AlSb (F-43m), Zr incorporated on the Al sublattice, charge state +1 | DFT-PBEsol | distance from Zr to Sb (the 4 nearest Sb) 2.79 Å | stretching force constant between Zr and Sb (the 4 nearest Sb) 6.7 eV/Å²